DFT results

crystal	space group	functional	remark	ΔH_mix relative to Ba3SiO5 (I4/mcm) and Sr3SiO5 (I4/mcm) [meV/atom]
ordered Ba0.5Sr2.5SiO5	Fmm2	optB88-vdW	doubtful: it includes the strain energy of another functional's geometry	21.43